First-principles data

Crystal	System	Functional	Remark	Calculated median zone-center bandgap with tail states included [eV]
borosilicate glass with four B to 15 Si (modelled as Si30B8O72)	over 5 cells of 110 atoms	PBE0-D3(BJ) on r2SCAN+rVV10 geometries	the glass is a bond-switching model	8.28
amorphous Zr2Al2O7	over 5 cells of 110 atoms	PBE0-D3(BJ) on r2SCAN+rVV10 geometries	a learned potential made the glass	5.84